Simulation summary

crystal & case & method & remark & core-level N 1s binding-energy shift (relative to N bonded to 2 C and Sn in gaseous Sn(NMe2)4) [eV] \\
\hline
AlN(10-10) fully covered with Al-NH2 and N-H groups (one NH2 per top Al, one H per top N) & N atom (in C6H18N3Sn; bonded to 2 C and Sn; one of 2 alike) of the adsorbed product of the step N-H* + Sn(NMe2)4 → N-Sn(NMe2)3* + HNMe2, coverage = 1.08/nm2 & HSE06 ΔSCF on r2SCAN+rVV10 geometries & not checked against measurements; the product may have lower forms & -2.10 \\